compound	space group	system	theory	remark	highest Γ-point phonon frequency [cm^-1]
K2SrPbI6	Fm-3m, No. 225	-	PET-OMAD-S (machine-learned potential)	without LO-TO splitting	135
Zn7MgSe7Te	P3m1, No. 156	-	PET-OMAD-S (machine-learned potential)	without LO-TO splitting	320
AgNi4Sn	F-43m, No. 216	-	r2SCAN	without LO-TO splitting	350
ScCr5	C2/m, No. 12	-	PBEsol	without LO-TO splitting	355
C3H6N8	P-1	at 2 GPa	PET-OMAD-S+D3(BJ) (machine-learned potential)	without LO-TO splitting	3341
Ti4RhCu	Cmmm, No. 65	-	PET-MAD-S 1.6 (machine-learned potential)	without LO-TO splitting	318
Ba3Au2P4	C2/m	-	PBEsol	without LO-TO splitting	342
ScI3	P6_3/m, No. 176	-	PBEsol	without LO-TO splitting	236
Ta5Ti3	Im-3m	on the lattice of Ta5W3	PBEsol	without LO-TO splitting	224
HgGaSbSe	R3m	-	PBEsol	without LO-TO splitting	227
Y2AsBi	P4/mmm, No. 123	-	SevenNet-0 (machine-learned potential)	without LO-TO splitting	147
CoCu5	P4/mmm, No. 123	-	MACE-MPA-0 (machine-learned potential)	without LO-TO splitting	231
W3AgO8	C2/m, No. 12	-	MACE-MPA-0 (machine-learned potential)	without LO-TO splitting	1045
TaNbAs2	Imm2, No. 44	-	PBEsol	without LO-TO splitting	276
HfSnS3Se	Pm	-	SevenNet-0+D3(BJ) (machine-learned potential)	without LO-TO splitting	304
SrB6	Pm-3m	-2.25% uniaxial strain along [110], other dimensions held	PET-OMat-S (machine-learned potential)	without LO-TO splitting	1229